First-principles data

LiPSr in Pnma was studied in LAK, where its ΔH$_{f}$ equals -1.1 eV per atom.